First-principles data

cubic YNi<sub>4</sub>Au (space group F-43m) by r²SCAN -> absorption of a small sphere in water (400 to 700 nm) 20 μm²/μm³, absorption of a small sphere in water (700 to 1350 nm) 3.6 μm²/μm³